Simulation summary

[DFT (r2SCAN)] ZrCuGa (P63/mmc, #194) (remark: not checked against measurements; the lattice has imaginary phonons at 295 K in one or more functionals): ρλ along the a axis at constant λ = 12.0 ×10⁻¹⁶ Ω m², c-axis ρ₀λ figure of merit in the constant-mean-free-path approximation = 8.88 ×10⁻¹⁶ Ω m², product of bulk resistivity and electron mean free path, averaged over current directions, with constant mean free path = 10.7 ×10⁻¹⁶ Ω m²